First-principles data

We ran DFT-r2SCAN on a neutral Ta-on-Ti antisite in Ti2TaB6 (No. 162) (supercell size: 54 atoms, reference: pure elements) and found that its E_f is 1.28 eV.

When a Pt dopant on a Be site in B3 beryllium selenide (site fraction 1/27) is calculated with DFT-PBEsol (remark: doubtful), the substitution energy E_sub is 3.28 eV.

When a neutral Ti vacancy defect (site 2 of 3) in titanium sesquisulfide (Ti2S3) (No. 163) (40-atom supercell) is calculated with HSEsol, the mean density of states in a window of roughly ±0.4 eV centred on EF is 0.364 states/eV per atom.

When a (11-20) thin film of TiV2C2 (around 7 Å in thickness, indices relative to the ordered structure's axes, outermost Ti exchanged for Mo) is calculated with DFT (LDA), the mean density of states in a window of roughly ±0.2 eV centred on EF is 0.775 states/eV per atom, the near-EF spin polarization is 3.88 % and the maximum local spin moment is 0.271 μB.

When N substituting for O (site 2 of 3) in Sr2HfPbO6 (P21/c) (1 in 24) is calculated with r2SCAN+rVV10, the total spin magnetic moment of the cell is 1 μB and the maximum local spin moment is 0.742 μB.

When a C dopant on a N site (site 4 of 7) in Al2B5N7 (No. 160) (doped with 3.57% carbon) is calculated with DFT-HSE06 (remark: doubtful: the moment doesn't fit the electron count, so bands are partly filled on this k-mesh), the calculated largest energy gap near the Fermi level is 3.511 eV, the calculated ε(lowest unoccupied) − ε(highest occupied) is 0.000 eV, the total spin magnetic moment of the cell is 0.555 μB and the maximum local spin moment is 0.073 μB.

We ran DFT-HSE06 on a neutral Se vacancy defect (site 3 of 5) in Mg2Cd4SSe5 (No. 6) (48-atom supercell) and found that its average outward displacement of the defect's nearest neighbors is -0.308 Å and its max. displacement of host atoms is 0.646 Å.

We ran DFT-r2SCAN on the (100) surface of Pt4Cu3 (I4/mmm) (6.8 Å film) and found that its surface energy γ is 1.86 J/m².